| formula | case | theory | remark | gallium-69 contact hyperfine constant [MHz] | ⁶⁹Ga anisotropic hyperfine parameter b (A∥ = a + 2b) [MHz] |
|---|---|---|---|---|---|
| α-GaN | beryllium–indium defect pair ($\mathrm{Be_{Ga}}$–$\mathrm{In_{Ga}}$), charge 0, spin 1/2, about C1 symmetry, nucleus: Ga with 4 N at 1.93 to 1.95 Å, 1.94 Å from the atom with the most spin | r2SCAN on HSE06 geometries | the isotropic part lacks core polarization; in a test radical the isotropic part was over 25% off the all-electron value | -97.0 | -0.40 |
| monoclinic Ga$_2$O$_3$ | magnesium–zinc defect pair ($\mathrm{Mg_{Ga}}$–$\mathrm{Zn_{Ga}}$), charge -1, spin 1/2, on the Ga site with 4 O at a mean 1.84 Å and the Ga site with 6 O at a mean 2.00 Å, about C1 symmetry, nucleus: Ga with 4 O at 1.81 to 1.88 Å, 1.88 Å from the atom with the most spin | PBEsol on HSE06 geometries | the isotropic part lacks core polarization | -63.8 | -1.39 |